Computed values

We ran AM05 on Mo2Nb6Pt3W (space group Immm) (remark: doubtful: it includes the strain energy of another functional's geometry) and found that its Nb2MoPt–Nb2WPt mixing energy (Fm-3m endmembers as reference) is -1.927 meV per atom.